Simulation summary

According to HSE06 ΔSCF on r2SCAN geometries, an O atom (neighbours Zn at 1.86 Å (which has 4 O), Zn at 1.98 Å (3 O), In at 2.07 Å (5 O); 2.67 Å from the defect) at interstitial H (charge -1; as H on metal; nearest metals Zn at 1.6 Å, In at 2.2 Å, Zn at 2.4 Å, Zn at 3.1 Å and In at 3.3 Å) in amorphous InZnO_x (In/Zn = 1/2) (remark: not checked against measurements; a learned potential made the glass; usually not the lowest form at this charge; without the cell's charged background, about 0.2 eV higher per unit of positive charge) has an oxygen 1s core-level binding energy minus its mean value in the film without defects of -0.58 eV.